Calculated properties

CaO6ReScSr (F-43m), 1/1 superlattice | GGA-PBEsol (remark: doubtful) | degree of spin polarisation around E_F: 13.12 % | highest spin magnetic moment among all atomic sites: 0.398 μB
Fe2CoNiB4 (Pm), 1 + 1 superlattice | TPSS (remark: doubtful: the average over energy may be far from the value at the Fermi level itself, and can even change the other way) | degree of spin polarisation around E_F: -35.93 %
Co-Pt-Cu-Ni compound Co2Pt2CuNi (Pmn21), 2/2 superlattice | GGA-PBEsol | degree of spin polarisation around E_F: -58.75 % | highest spin magnetic moment among all atomic sites: 1.828 μB